rhombohedral TiGa2MgO6 in No. 146 by DFT-HSE06 → ρ 5.164 g/cm³, average nearest-neighbor distance ⟨dNN⟩ 1.912 angstrom, a 5.018 angstrom, unit-cell parameter c 13.61 angstrom, ⟨dNN⟩ (Ga site, 6-fold coordination) 2.009 angstrom
tetragonal CdLiKSe2 in No. 119 by DFT-r2SCAN → ρ 4.040 g/cm³, average nearest-neighbor distance ⟨dNN⟩ 2.851 angstrom, a 4.293 angstrom, unit-cell parameter c 14.11 angstrom, ⟨dNN⟩ (Cd site, 4-fold coordination) 2.661 angstrom
monoclinic CdZn2Mg3Cl6 in No. 12 by DFT-HSE06 → ρ 2.456 g/cm³, average nearest-neighbor distance ⟨dNN⟩ 2.656 angstrom, a 6.233 angstrom, b lattice parameter 10.92 angstrom, unit-cell parameter c 10.69 angstrom, conventional unit cell angle β 100.7 °
trigonal GaYSe3 in No. 156 by r²SCAN+D3(BJ) → ρ 4.960 g/cm³, average nearest-neighbor distance ⟨dNN⟩ 2.538 angstrom, a 4.006 angstrom, unit-cell parameter c 9.528 angstrom, ⟨dNN⟩ (Ga site, 4-fold coordination) 2.472 angstrom
Zn3Ga in I4/mmm by DFT-r2SCAN → ρ 7.321 g/cm³, average nearest-neighbor distance ⟨dNN⟩ 2.768 angstrom, a 3.914 angstrom, unit-cell parameter c 7.873 angstrom, ⟨dNN⟩ (Ga site, 12-fold coordination) 2.773 angstrom
orthorhombic Al9Mo2Ti in No. 69 by DFT-r2SCAN → ρ 4.438 g/cm³, average nearest-neighbor distance ⟨dNN⟩ 2.666 angstrom, a 5.355 angstrom, b lattice parameter 8.376 angstrom, unit-cell parameter c 16.10 angstrom, ⟨dNN⟩ (Ti site, 12-fold coordination) 2.771 angstrom
trigonal ordered Rb0.5Na0.5ZnSb in No. 164 by DFT-HSE06 → ρ 4.463 g/cm³, average nearest-neighbor distance ⟨dNN⟩ 2.944 angstrom, a 4.537 angstrom, ⟨dNN⟩ (Sb site, 3-fold coordination) 2.626 angstrom
monoclinic ZnNa2SiSe2S2 in No. 5 by DFT-PBEsol → ρ 3.289 g/cm³, average nearest-neighbor distance ⟨dNN⟩ 2.367 angstrom, a 8.766 angstrom, b lattice parameter 8.719 angstrom, unit-cell parameter c 6.403 angstrom, conventional unit cell angle β 131.8 °
tetragonal GaAlMn2LaGe in No. 99 by DFT-PBEsol → ρ 6.474 g/cm³, average nearest-neighbor distance ⟨dNN⟩ 2.461 angstrom, a 4.232 angstrom, unit-cell parameter c 5.988 angstrom, ⟨dNN⟩ (Ge site, 4-fold coordination) 2.247 angstrom
orthorhombic AgCo4 in No. 71 by DFT-PBEsol → ρ 9.693 g/cm³, average nearest-neighbor distance ⟨dNN⟩ 2.417 angstrom, mean interatomic distance between silver and its 12 nearest neighbouring atoms 2.659 angstrom
orthorhombic CsK2I2Br in No. 71 by DFT-r2SCAN → ρ 3.271 g/cm³, average nearest-neighbor distance ⟨dNN⟩ 3.502 angstrom, a 5.039 angstrom, b lattice parameter 7.166 angstrom, unit-cell parameter c 15.32 angstrom, ⟨dNN⟩ (Cs site, 6-fold coordination) 3.716 angstrom
HfGe2 in P6222 by DFT-r2SCAN → ρ 10.20 g/cm³, average nearest-neighbor distance ⟨dNN⟩ 2.757 angstrom, a 5.103 angstrom, unit-cell parameter c 7.015 angstrom, ⟨dNN⟩ (Hf site, 10-fold coordination) 2.876 angstrom
hexagonal Ge5C in No. 187 by DFT-r2SCAN → ρ 5.430 g/cm³, average nearest-neighbor distance ⟨dNN⟩ 2.227 angstrom, a 3.759 angstrom, unit-cell parameter c 18.75 angstrom, average distance from the Ge site to its first coordination shell 2.342 angstrom
orthorhombic Hf2BC in No. 38 by DFT-r2SCAN → ρ 12.98 g/cm³, average nearest-neighbor distance ⟨dNN⟩ 2.134 angstrom, a 3.086 angstrom, b lattice parameter 3.439 angstrom, unit-cell parameter c 9.155 angstrom, ⟨dNN⟩ (Hf site, 7-fold coordination) 2.511 angstrom
monoclinic SnBa2S4 in No. 11 by DFT-r2SCAN → ρ 4.114 g/cm³, average nearest-neighbor distance ⟨dNN⟩ 2.609 angstrom, a 7.173 angstrom, b lattice parameter 7.017 angstrom, unit-cell parameter c 8.823 angstrom, conventional unit cell angle β 108.5 ° [measured: SnBa2S4 (α, modified β-K2SO4 type, P21/c): density 4.09 g/cm³]
Ba5CaSi2O2 in Imm2 by DFT-r2SCAN → ρ 4.653 g/cm³, average nearest-neighbor distance ⟨dNN⟩ 2.702 angstrom, a 7.511 angstrom, b lattice parameter 10.22 angstrom, unit-cell parameter c 7.575 angstrom, mean interatomic distance between calcium and its 2 nearest neighbouring atoms 2.413 angstrom
rhombohedral HgCaBr2 in No. 166 by DFT-r2SCAN → ρ 4.528 g/cm³, average nearest-neighbor distance ⟨dNN⟩ 3.179 angstrom, a 4.209 angstrom, unit-cell parameter c 28.71 angstrom, ⟨dNN⟩ (Br site, 3-fold coordination) 2.898 angstrom
tetragonal PdPtCuTa in No. 119 by DFT-r2SCAN → ρ 15.42 g/cm³, average nearest-neighbor distance ⟨dNN⟩ 2.709 angstrom, a 3.831 angstrom, unit-cell parameter c 8.013 angstrom, ⟨dNN⟩ (Cu site, 12-fold coordination) 2.751 angstrom
tetragonal Au2AgPS4 in No. 121 by DFT-r2SCAN → ρ 6.462 g/cm³, average nearest-neighbor distance ⟨dNN⟩ 2.246 angstrom, a 5.690 angstrom, unit-cell parameter c 10.49 angstrom, ⟨dNN⟩ (Au site, 4-fold coordination) 2.495 angstrom
tetragonal ordered In0.5Al0.25Ga0.25Se in No. 121 by DFT-r2SCAN → ρ 5.177 g/cm³, average nearest-neighbor distance ⟨dNN⟩ 2.556 angstrom, a 8.243 angstrom, unit-cell parameter c 6.063 angstrom, mean interatomic distance between gallium and its 4 nearest neighbouring atoms 2.413 angstrom, mean interatomic distance between aluminum and its 4 nearest neighbouring atoms 2.394 angstrom
triclinic ZnAs in No. 2 by DFT-r2SCAN → ρ 5.601 g/cm³, average nearest-neighbor distance ⟨dNN⟩ 2.438 angstrom, a 4.186 angstrom, b lattice parameter 4.190 angstrom, unit-cell parameter c 5.824 angstrom, ⟨dNN⟩ (As site, 5-fold coordination) 2.544 angstrom
tetragonal AgNa5Au2 in No. 115 by DFT-PBEsol → ρ 5.938 g/cm³, average nearest-neighbor distance ⟨dNN⟩ 2.991 angstrom, a 4.856 angstrom, unit-cell parameter c 7.314 angstrom, mean interatomic distance between silver and its 12 nearest neighbouring atoms 3.110 angstrom, mean interatomic distance between sodium and its 12 nearest neighbouring atoms 3.182 angstrom
In2Ga2As2PSb in Cmm2 by DFT-r2SCAN → ρ 5.288 g/cm³, average nearest-neighbor distance ⟨dNN⟩ 2.510 angstrom, a 8.393 angstrom, b lattice parameter 8.401 angstrom, unit-cell parameter c 5.983 angstrom, mean interatomic distance between phosphorus and its 4 nearest neighbouring atoms 2.507 angstrom
trigonal Bi2Ba3 in No. 164 by DFT-PBEsol → ρ 6.168 g/cm³, average nearest-neighbor distance ⟨dNN⟩ 3.545 angstrom, a 5.935 angstrom, unit-cell parameter c 7.323 angstrom, average distance from the Ba site to its first coordination shell 3.941 angstrom
TiIr2In in I4/mmm by DFT-r2SCAN → ρ 14.48 g/cm³, average nearest-neighbor distance ⟨dNN⟩ 2.753 angstrom, a 4.194 angstrom, unit-cell parameter c 7.133 angstrom, ⟨dNN⟩ (Ti site, 12-fold coordination) 2.824 angstrom
tetragonal ordered Mg0.5Zn0.5Te in No. 115 by DFT-r2SCAN → ρ 4.604 g/cm³, average nearest-neighbor distance ⟨dNN⟩ 2.698 angstrom, mean interatomic distance between zinc and its 4 nearest neighbouring atoms 2.671 angstrom, mean interatomic distance between magnesium and its 4 nearest neighbouring atoms 2.778 angstrom
hexagonal Ru6TiW in No. 187 by DFT-r2SCAN → ρ 12.40 g/cm³, average nearest-neighbor distance ⟨dNN⟩ 2.667 angstrom, a 5.488 angstrom, unit-cell parameter c 4.304 angstrom, ⟨dNN⟩ (Ti site, 12-fold coordination) 2.703 angstrom
trigonal In2B6N5P3 in No. 156 by DFT-r2SCAN → ρ 4.541 g/cm³, average nearest-neighbor distance ⟨dNN⟩ 1.753 angstrom, a 3.049 angstrom, unit-cell parameter c 20.78 angstrom, average distance from the In site to its first coordination shell 2.069 angstrom
rhombohedral ordered Mg0.5Cd0.5SnO3 in No. 146 by DFT-r2SCAN → ρ 6.589 g/cm³, average nearest-neighbor distance ⟨dNN⟩ 2.060 angstrom, a 5.391 angstrom, unit-cell parameter c 14.12 angstrom, ⟨dNN⟩ (Mg site, 6-fold coordination) 2.123 angstrom
monoclinic Al2C3 in No. 12 by DFT-r2SCAN → ρ 3.298 g/cm³, average nearest-neighbor distance ⟨dNN⟩ 1.683 angstrom, a 4.199 angstrom, b lattice parameter 4.198 angstrom, unit-cell parameter c 5.552 angstrom, conventional unit cell angle β 112.2 °
Sn3GeS8 in P1 by DFT-HSE06 → ρ 3.255 g/cm³, average nearest-neighbor distance ⟨dNN⟩ 2.322 angstrom, a 6.090 angstrom, b lattice parameter 6.284 angstrom, unit-cell parameter c 10.42 angstrom, mean interatomic distance between tin and its 4 nearest neighbouring atoms 2.413 angstrom
tetragonal RuTiBaAs2 in No. 119 by DFT-r2SCAN → ρ 6.592 g/cm³, average nearest-neighbor distance ⟨dNN⟩ 2.705 angstrom, a 3.956 angstrom, unit-cell parameter c 14.04 angstrom, ⟨dNN⟩ (Ti site, 8-fold coordination) 2.664 angstrom